| Compound | Case | Functional | Bader charge of Hf (ground state) [e] | Change in the Bader charge of Hf (from the perfect crystal) [e] |
|---|---|---|---|---|
| baddeleyite-type HfO2 | S–S complex (S_O–S_O), charge +2, on the O site with 3 Hf at 2.04 to 2.14 Å, atom: Hf with 6 O at 2.01 to 2.86 Å and 2 S at 2.42 to 2.49 Å, 2.4 Å from the defect | r2SCAN meta-GGA | 2.46 | -0.19 |